{"formula": "In3 Ti4 V1", "sg": "No. 139", "case": "under uniaxial strain of +2% in the [100] direction", "xc": "HSE06 hybrid DFT", "V/N [Å3/atom]": 17.8}
{"formula": "S4 Sc1", "sg": "No. 124", "xc": "r2SCAN meta-GGA", "V/N [Å3/atom]": 20.2}
{"formula": "TiRhCuSn", "sg": "F-43m", "xc": "PET-MAD-S 1.6 (machine-learned potential)", "V/N [Å3/atom]": 15.4}
{"formula": "C1 N2 Ti3 W1", "sg": "No. 44", "xc": "PET-OMAD-S (machine-learned potential)", "V/N [Å3/atom]": 10.7}